Computed values

compound & system & method & remark & result \\
\hline
Al(C$_{2}$H$_{5}$)$_{3}$F(a) → Al(C$_{2}$H$_{5}$)$_{2}$F(a) + C$_{2}$H$_{5}$(a), RuAl(110), Al/Ru termination & - & harmonic transition-state theory on rev-vdW-DF2 & this method missed its lab check on barriers; a bond is so stretched that an adsorbate may be little more than its pieces & decadic logarithm of the forward rate coefficient in s⁻¹ at 200 °C 12.5; decadic logarithm of the forward rate coefficient in s⁻¹ at 300 °C 12.6; decadic logarithm of the forward rate coefficient in s⁻¹ at 400 °C 12.6 \\
the reaction MoO2F2* → MoOF2* + O* on Mo(110) precovered with 7.1 CH3 per nm² & 1.12 nm² cell & harmonic transition-state theory on r2SCAN+rVV10//rev-vdW-DF2 & the same calculation in rev-vdW-DF2 missed its lab check on clean surfaces' barriers; may be too fast, as any rise to the separated fragments isn't counted & decadic logarithm of the forward rate coefficient in s⁻¹ at 200 °C 3.6; decadic logarithm of the forward rate coefficient in s⁻¹ at 300 °C 5.3; decadic logarithm of the forward rate coefficient in s⁻¹ at 400 °C 6.5; log10 γ (reaction probability per gas-phase collision with the surface, no blocking by the layer, 300 °C) 0.0 \\
elementary step CH$_{3}$OH(ad) → CH$_{3}$O(ad) + H(ad) on acac-modified Rh(111) (ligand density 1.3 nm⁻²) & 1.57 nm² cell, acac: acetylacetonate & harmonic transition-state theory on optB88-vdW//rev-vdW-DF2 & the same calculation in rev-vdW-DF2 missed its lab check on clean surfaces' barriers & decadic logarithm of the forward rate coefficient in s⁻¹ at 200 °C 5.0; decadic logarithm of the forward rate coefficient in s⁻¹ at 300 °C 6.4; decadic logarithm of the forward rate coefficient in s⁻¹ at 400 °C 7.5; log₁₀(k_−1/s⁻¹), reverse step, per site with θ = 1 for each reacting adsorbate, T = 300 °C 6.0 \\
reaction Al(N(CH3)2)2Cl* → Al(N(CH3)2)2* + Cl* on Al/Cu-terminated θ-CuAl2(101) & - & harmonic transition-state theory on optB88-vdW//rev-vdW-DF2 & the same calculation in rev-vdW-DF2 missed its lab check on barriers & decadic logarithm of the forward rate coefficient in s⁻¹ at 200 °C 7.4; decadic logarithm of the forward rate coefficient in s⁻¹ at 300 °C 8.5; decadic logarithm of the forward rate coefficient in s⁻¹ at 400 °C 9.4; log₁₀(k_−1/s⁻¹), reverse step, per site with θ = 1 for each reacting adsorbate, T = 300 °C 13.1; log10 of the reaction probability per gas-surface collision at 300 °C 0.0 \\
reaction Hf(MeCp)(NH3)* → Hf(MeCp)* + NH3* on Hf/N-terminated HfN(100) & - & harmonic transition-state theory on RPBE//rev-vdW-DF2 & - & decadic logarithm of the forward rate coefficient in s⁻¹ at 200 °C 8.4; decadic logarithm of the forward rate coefficient in s⁻¹ at 300 °C 9.4; decadic logarithm of the forward rate coefficient in s⁻¹ at 400 °C 10.0; log₁₀(k_−1/s⁻¹), reverse step, per site with θ = 1 for each reacting adsorbate, T = 300 °C 3.9 \\
the reaction Ni(acac)* → Ni(CH3C(O)CHC(CH2)O)* + H* on Al-terminated Ni2Al3(10-11) & acac: acetylacetonate & harmonic transition-state theory on optB88-vdW//rev-vdW-DF2 & the same calculation in rev-vdW-DF2 missed its lab check on barriers; the barrier may be too low, as DFT didn't follow the whole path & decadic logarithm of the forward rate coefficient in s⁻¹ at 200 °C 9.6; decadic logarithm of the forward rate coefficient in s⁻¹ at 300 °C 10.1; decadic logarithm of the forward rate coefficient in s⁻¹ at 400 °C 10.5; log₁₀(k_−1/s⁻¹), reverse step, per site with θ = 1 for each reacting adsorbate, T = 300 °C 9.2 \\
*Mo(CO)3 → *Mo(CO)2 + *CO on the Si-terminated (110) facet of Mo5Si3 & - & harmonic transition-state theory on RPBE//rev-vdW-DF2 & the saddle has no imaginary mode on a rigid slab; the barrier may be too low, as DFT didn't follow the whole path & decadic logarithm of the forward rate coefficient in s⁻¹ at 200 °C -2.0; decadic logarithm of the forward rate coefficient in s⁻¹ at 300 °C 0.7; decadic logarithm of the forward rate coefficient in s⁻¹ at 400 °C 2.6; log₁₀(k_−1/s⁻¹), reverse step, per site with θ = 1 for each reacting adsorbate, T = 300 °C 0.1 \\
reaction Cu(hfac)(vtms)* → Cu(hfac)* + vtms* on Cu(111) & hfac: hexafluoroacetylacetonate, vtms: vinyltrimethylsilane, SiC5H12 & harmonic transition-state theory on rev-vdW-DF2 & this method missed its lab check on barriers; only an estimate, as no saddle converged & decadic logarithm of the forward rate coefficient in s⁻¹ at 200 °C 4.7; decadic logarithm of the forward rate coefficient in s⁻¹ at 300 °C 6.1; decadic logarithm of the forward rate coefficient in s⁻¹ at 400 °C 7.0; log₁₀(k_−1/s⁻¹), reverse step, per site with θ = 1 for each reacting adsorbate, T = 300 °C 9.4; log10 of the reaction probability per gas-surface collision at 300 °C -1.2 \\